DFT results

1. μ-Ta₇Fe₆, ferromagnetic configuration: TPSS DOS within ~0.4 eV of EF 0.994 states/eV per atom, spin polarisation in the vicinity of the Fermi level -8.07 %, largest on-site spin moment 1.432 Bohr magnetons
2. rutile TaO₂ (P4₂/mnm, #136): LDA DOS within ~0.2 eV of EF 0.386 states/eV per atom
3. AgB₄Ge (Pmmm, #47): PBE DOS within ~0.2 eV of EF 0.285 states/eV per atom
4. TiSiC₂ (P6₃mc, #186), ε = +3% along [0001], all other strain components zero: GW (G₀W₀@PBE) calculated bandgap 1.6 eV